First-principles data

With DFT-PBEsol, we obtain for the band of the rock of CH2 bonded to C and S (mixed with the rock of CH3 bonded to C; one mode per cell) at the reacting site after the step EtSH → SEt* + H* (EtSH dissociates at a bond to H) on bare Co(0001) (0.8 nm² cell) (remark: not checked against measurements; the product may have lower forms) an infrared intensity (per cell, field normal to the surface) of 0.0 km/mol.
Calculations on an In atom (bonded to 6 O at 2.11 to 2.25 Å) in amorphous oxide with a metal composition of In:Ga:Zn = 3:2:1 (defect-free quenched configuration #3) with LAK on r²SCAN geometries (remark: such values missed their lab check, which had only other elements; a learned potential made the glass) yield a quadrupole coupling C_Q of ¹¹⁵In of 206 MHz.
Calculations on the gas-phase dissociative electron attachment e⁻ + Pt(OH)(dmap) → Pt(OH) + dmap⁻ (dmap: 1-dimethylamino-2-propoxo) with B2GP-PLYP-D3(BJ)//ωB97X-D3(BJ) (remark: not checked against measurements) yield a thermochemical threshold energy at 0 K of 2.50 eV.
Calculations on the Sc–H complex (Sc<sub>Ga</sub>–H<sub>i</sub>) in α-GaN (charge +1, atom: N with 1 H at 1.03 Å, 3 Ga at 2.05 to 2.06 Å and 1 Sc at 2.15 Å, 1.0 Å from the defect) with r²SCAN ΔSCF (remark: such values missed their lab check) yield a core-level N 1s binding-energy shift (relative to the perfect crystal) of 1.55 eV, an initial-state part of the N 1s shift (relative to the perfect crystal) of 1.23 eV and a final-state (screening) part of the N 1s shift (relative to the perfect crystal) of 0.32 eV.
With DFT (r2SCAN), we obtain for a Ga atom (bonded to 4 O; 2.80 Å from the defect) at an O vacancy (charge +2; the missing O was bonded to 1 In and 2 Ga; nearest metals In at 2.2 Å, Ga at 2.4 Å, Ga at 2.8 Å, In at 2.9 Å and In at 3.4 Å) in amorphous In-Ga-O with In:Ga = 1:1 (remark: such values missed their lab check; a learned potential made the glass; includes a lasting rearrangement of the glass) a quadrupole coupling C_Q of ⁷¹Ga of 19.6 MHz and a field-gradient asymmetry η of 0.82.
With binary-encounter-Bethe (BEB) theory on G0W0 levels//ωB97X-D3(BJ), we obtain for gaseous MeNHNH2 (name: methylhydrazine) (remark: this method missed its lab check) a peak total electron-impact ionization cross section of 8.44 Å².
With LC-ωPBE-D3(BJ)/SMD//B3LYP-D4, we obtain for the Mo–O bond-breaking reaction of MoO<sub>2</sub>(OH)-OMoO<sub>2</sub>OH (MoO<sub>3</sub> cluster model) in water with NH<sub>2</sub>OH as the O-nucleophile (3 additional explicit water molecules, 1 M etchant, pathway in which the metal first binds the incoming group) (remark: this method missed its lab check; the metal has fewer neighbors than in many solids, so may react far more easily than its film; the metal may hold too few waters; ωB97M-V's barriers on metals are below measured ones; forms with a further bridge, which can be much lower, were left out) a Gibbs energy barrier at 25 °C (largest rise from the reactants or any minimum reached first) of 36.0 kJ/mol and a log10 of the Eyring rate per bond in s⁻¹ (25 °C, 1 mol/L of etchant) of 6.5.
Calculations on the reaction O-H* + ZnEt2 → O-ZnEt* + C2H6 (first ligand exchange) on hydroxylated monoclinic HfO2(-111), with 2.3 terminal OH, 2.3 bridging OH and 2.3 H2O per nm² (1.31 nm² cell) with rev-vdW-DF2//r²SCAN+rVV10 (remark: r2SCAN+rVV10 missed its lab check on barriers; other bonds change too) yield an activation barrier (from the adsorbed state) of 0.55 eV, a transition-state energy (relative to the separated reactants) of -0.05 eV, a reverse barrier (from the adsorbed products) of 1.18 eV and an overall barrier (largest rise from any state to a later one, desorption included) of 0.55 eV.
With DD-r²SCAN, we obtain for Zr on Ga's site next to a vacancy of Ga in β-Ga2O3 (C2/m) (in its lowest form at each charge) (remark: not checked against measurements) a lowest principal value of the elastic dipole (positive if it expands the crystal) (charge -2, Fermi level at the valence band top) of 4.3 eV, a middle principal value of the elastic dipole (positive if it expands the crystal) (charge -2, Fermi level at the valence band top) of 8.8 eV and a highest principal value of the elastic dipole (positive if it expands the crystal) (charge -2, Fermi level at the valence band top) of 20.3 eV.
With LAK on r²SCAN geometries, we obtain for a Zn atom (bonded to 4 O; 3.63 Å from the defect) at interstitial H (charge -1; as H on metal; nearest metals In at 1.8 Å, In at 2.0 Å, Zn at 2.5 Å, Zn at 2.7 Å and In at 2.9 Å) in amorphous oxide with a metal composition of In:Ga:Zn = 5:1:3 (remark: such values missed their lab check; a learned potential made the glass; usually not the lowest form at this charge) a quadrupole coupling C_Q of ⁶⁷Zn of 21.9 MHz.
Calculations on an extra Au atom in amorphous HfO2 (charge -1, Fermi level at mid-gap, mean over cells' lowest sites) with DFT (r2SCAN) (remark: not checked against measurements; a learned potential made the glass; the glass settled further in some cells) yield a solution energy (against bulk Au) of 2.57 eV and a solution energy (against a free Au atom) of -0.86 eV.
With LC-ωPBE-D3(BJ)/SMD//B3LYP-D4, we obtain for the aqueous wet-etch step in which water breaks the Si-Cl bond of the post-halogen-etch silicon model cluster Si(SiH<sub>3</sub>)<sub>3</sub>-Cl (in water alone, 1 additional explicit solvent water, direct route with no adduct) (remark: this method missed its lab check; rough, as its top isn't a saddle; a lower path may exist) a Gibbs energy barrier at 25 °C (largest rise from the reactants or any minimum reached first) of 89.8 kJ/mol and a log10 of the Eyring rate per bond in s⁻¹ (25 °C, in pure water) of -2.9.
With PBEsol ΔSCF on r²SCAN+rVV10 geometries, we obtain for a Si atom (bonded to 4 H, and to O of the surface) of intact adsorbed SiH4 on clean monoclinic ZrO<sub>2</sub>(-111) surface (coverage 0.75 × 10¹⁴ cm⁻²) (remark: not checked against measurements; at best metastable, as a reacted form is lower) a core-level Si 2p3/2 binding-energy shift (relative to Si bonded to 4 H in gaseous SiH4) of -1.61 eV.
With LAK on r²SCAN geometries, we obtain for a Zn atom (bonded to 4 O at 1.93 to 1.99 Å) (the lower in coupling of 2 such) in amorphous Ga-Zn-O with Ga:Zn = 1:2 (defect-free quenched configuration #6) (remark: such values missed their lab check; a learned potential made the glass; the sign means little, as η is near 1) a quadrupole coupling C_Q of ⁶⁷Zn of -13.2 MHz.
With PW6B95-D3(BJ)//ωB97X-D3(BJ), we obtain for the product complex of the gas-phase ligand exchange IrCl(CO)<sub>3</sub> + Al(N(CH<sub>3</sub>)<sub>2</sub>)3 → Ir(N(CH<sub>3</sub>)<sub>2</sub>)(CO)<sub>3</sub> + Al(N(CH<sub>3</sub>)<sub>2</sub>)2Cl (in the singlet electronic state) (remark: not checked against measurements) an enthalpy at 298 K relative to the separated reactants of -167.3 kJ/mol.
With HSE06 on r²SCAN geometries, we obtain for rhodium interstitial in amorphous GeS<sub>2</sub> (cell average, taking the minimum-energy configuration from each cell) (remark: not checked against measurements; a learned potential made the glass; the guest binds to a flaw of the glass in some cells) a transition level above valence band (+1/0) of 0.89 eV and a transition level above valence band (0/-1) of 1.13 eV.
Calculations on CH3NCH adsorbed on Al-terminated Ni2Al3(10-11) with optB88-vdW//rev-vdW-DF2 (remark: the same calculation in rev-vdW-DF2 missed its lab check) yield a formation energy (against CH4(g), NH3(g) and H2(g)) of 0.75 eV.
With ωB97X-D3(BJ), we obtain for the transition state of the gas-phase ligand exchange SiH3N(CH3)2 + In(CH3)3 → SiH2(CH3)(N(CH3)2) + InH(CH3)2 (S = 0 pathway) a magnitude of the imaginary frequency of 228 cm-1, a Si-In distance (additional bond between the two reactants) of 2.78 Å, a Si-In Mayer bond order (additional bond between the two reactants) of 0.20 and a total Hirshfeld charge on the first reactant's atoms of -0.08 e.
With hybrid DFT (HSE06), we obtain for Ge substituting for S in ordered ZnSe<sub>0.25</sub>S<sub>0.75</sub> (P-43m) (alloy with ordered site occupancies) (remark: a further charge may be stable) a highest stable charge of 4 e and a lowest stable charge of -2 e.
With ωB97X-D3(BJ), we obtain for MoO<sub>2</sub>F<sub>2</sub> + H<sub>2</sub>O<sub>2</sub> → MoO<sub>2</sub>(OOH)F + HF (gas-phase protonolysis) a reaction entropy at 298 K and 1 bar of -17.4 J/(mol K) and a zero-point contribution to the reaction enthalpy of -4.9 kJ/mol.
Calculations on the reaction Mo(NH2)(CO)4* → Mo(CO)4* + NH2* on Mo/N-terminated β-Mo2N(001) with harmonic transition-state theory on RPBE//rev-vdW-DF2 (remark: a bond is so stretched that an adsorbate may be little more than its pieces; a ligand is bound by another atom than usual) yield a log10 of the backward rate constant in s⁻¹ (300 °C, per site at unit coverages) of 13.1.
Calculations on extra O atom at an interstitial site near the amorphous Al<sub>2</sub>O<sub>3</sub>/amorphous InGa<sub>3</sub>Zn<sub>2</sub>O<sub>8</sub> interface (4.4 Å past interface 1 into the amorphous InGa<sub>3</sub>Zn<sub>2</sub>O<sub>8</sub>, for q = +2 bound to 1 In + 2 O, for q = -2 bound to 1 Ga + 1 In + 1 Zn) with TASK (remark: one site in one model; the glass itself may hold the carrier; the defect moves or rebonds away from this site; its depth differs with its charge; the same calculation in HSE06 missed its lab check) yield a transition level above valence band of amorphous InGa3Zn2O8 (0/-2) of 0.57 eV.
With r²SCAN+rVV10, we obtain for the etch step (*Ge)(*Si)(*SiH)Ge(OH) + H2O(g) + H2O(g) → (*Ge)(*Si)Ge(OH)2 + *SiH2 + H2O(g) (H2O breaking the Ge-Si dimer bond, with a second H2O as the proton's relay) on Si<sub>0.5</sub>Ge<sub>0.5</sub>(100)(2×1) with two H per dimer (one on each atom) (Ge with O at 1.81 Å, Si at 2.40 and 2.48 Å and Ge at 2.45 Å in the initial state, 2.48 Å bond ruptured, 1.22 nm² per cell) (remark: one random arrangement of the alloy) a change in the cell's outward dipole (after the step, with any gaseous product gone, from the surface before the step) of 0.08 e Å.
Calculations on a Ga dangling bond (backed by three N) with Mg in place of the Ga near the interface of Al2O3 on Al0.25Ga0.75N(0001) (0.8 Å from the Al<sub>2</sub>O<sub>3</sub>/Ga-face Al<sub>0.25</sub>Ga<sub>0.75</sub>N(0001) interface (interface 1), on the Al<sub>0.25</sub>Ga<sub>0.75</sub>N side) with hybrid DFT (HSE06) (remark: one site in one model) yield a net spin moment (charge state 0) of 0.00 μB, a length of the Mg atom's shortest bond, to N (charge state 0) of 1.999 Å and an intrinsic atomic orbital (IAO) charge of the Mg atom (charge state 0) of 1.63 e.